Computed values

MoP2 (molybdenum diphosphide) (C2/m) / r2SCAN / DOS within ~0.2 eV of E_F 0.221 states/eV per atom
Pd4Ag5 (Immm), (100) plane strained biaxially by -1.5% / HSE06 / DOS within ~0.2 eV of E_F 0.226 states/eV per atom / mean in-plane stress (negative in compression) -2.940 GPa